| formula | symmetry | functional | remark | energy relative to the composition-weighted average of CdMg2O3 and CdMg2S3 in their P3m1 forms [meV atom⁻¹] |
|---|---|---|---|---|
| CdMg2SO2 | Cm | AM05 | doubtful: it includes the strain energy of another functional's geometry | 54.65 |